DFT results

compound; space group; case; theory; remark; result
Mn₃MoW₂B₄; Amm2, No. 38; migration of the boron vacancy, path: the easiest; r2SCAN on a learned potential's paths; -; migration barrier 3.30 eV
θ-Al₂O₃; -; aluminum-vacancy-assisted migration of aluminum-site magnesium, charge state -4; RPA+ on HSE06's orbitals; this method missed its lab check; migration barrier along [0 1 0] 2.71 eV